{"formula": "Mn-substituted 3C-SiC (F-43m) at a doping level of 1.5×10²¹ atoms/cm³ (3.12% of Si lattice positions)", "case": "without spin-orbit coupling, periodic arrangement of neutral dopant atoms, undoped bulk r2SCAN cell dimensions", "xc": "r²SCAN", "remark": "not checked against measurements", "mean energy of the majority-spin Mn d level in the valence band (above the valence band edge) [eV]": -0.87, "bottom of the majority-spin Mn d level in the valence band (above the valence band edge) [eV]": -1.47, "top of the majority-spin Mn d level in the valence band (above the valence band edge) [eV]": -0.37, "filling of the majority-spin Mn d level in the valence band [%]": 100, "share on Mn of the majority-spin Mn d level in the valence band [%]": 34}